HSE06-D3(BJ)//r2SCAN+rVV10 predicts that the reaction GaCH3(g) → GaCH3* (adsorption of a growth species) on H-covered InN(000-1) (H on three top atoms in four, 1.30 nm² cell) (remark: not checked against measurements) has a ΔE_ads (negative when energetically favorable) of -1.63 eV.

HSEsol gives Cl on O's site next to Mg on Ga's site in beta-Ga2O3 (C2/m) (in its lowest form at each charge) (remark: not checked against measurements) a (1+/0) thermodynamic transition level above the valence band edge of 0.40 eV, a rate of change with pressure of ET − EV for the (+1/0) level of -9 meV/GPa and a d[EC − ε(+1/0)]/dP of 53 meV/GPa.

PBEsol predicts that Mg/W co-substituted HfO2 (monoclinic, P21/c) with cation fractions of 3.12% and 3.12%, respectively (stress-free, Hf30MgWO64 SQS supercell, one configuration) (remark: not checked against measurements) has an energy relative to the polar orthorhombic Pca2_1 phase of -58.5 meV per formula unit.

r2SCAN with HSE06 band edges gives a Sr atom occupying an In lattice site in InAl3As4 (P-43m, #215) (ordered alloy, chemical potentials referenced to the elemental phases) (remark: not checked against measurements) a defect formation energy at mid-gap of 0.51 eV and an energetically most favorable charge state, Fermi level halfway between VBM and CBM of -1 e.

PBE0-D3(BJ)//ωB97X-D3(BJ) predicts that the gas-phase ion-pair formation e⁻ + SiCl3(hfac) → SiCl3⁺ + hfac⁻ + e⁻ (hfac: hexafluoroacetylacetonato) (remark: not checked against measurements) has a 0 K thermochemical threshold energy of 7.95 eV.

LAK on r2SCAN geometries gives an O atom (bonded to 4 Zn; 2.69 Å from the defect) at an O vacancy with one H 2.6 Å away (charge -1; as H on metal; the missing O was bonded to 4 Zn; the metals nearest to the vacant site are Zn at 1.5 Å, Zn at 1.6 Å, Zn at 1.8 Å, Zn at 2.1 Å and Zn at 3.5 Å) in amorphous ternary oxide containing gallium and zinc in a mole ratio of 1 to 2 (remark: such values missed their lab check; a learned potential made the glass; metals trap two of the electrons, and in HSE06 such forms are almost never as stable as charge +1) an electric quadrupole coupling constant C_Q of the O-17 nucleus of -2.87 MHz.

r2SCAN gives Ar at the Mo(110)/TiN(001) coincidence interface (solute on an Mo site 1.0 Å from the interface, one per 0.84 nm², 12:10 cell match, 26.2° rotation, TiN strain -1.9% and -4.1%) (remark: not checked against measurements; an idealized interface, with no sites tried inside the TiN) a segregation energy relative to a substitutional site in bulk Mo (negative = favorable segregation) of -3.05 eV.

r2SCAN molecular dynamics gives the recoil ejection of Br from the surface of bare amorphous InGaZnO4 plus 3.4 HBr/nm² (outermost Br atom with 1 Br-In bond to the surface, 4.614 eV recoil along the outward surface normal, 1.16 nm² cell, 0 K, single trajectory) (remark: the fragment may still share charge with the slab where its flight was stopped; a learned potential made the glass) an outward normal displacement of Br at t = 16.3 fs of 0.53 Å, an outward normal displacement of Br at t = 32.8 fs of 1.03 Å, an outward normal displacement of Br at t = 50.8 fs of 1.51 Å, an outward normal displacement of Br at t = 73.3 fs of 2.03 Å, an outward normal displacement of Br at t = 97.3 fs of 2.52 Å and an outward normal displacement of Br at t = 124.3 fs of 3.00 Å.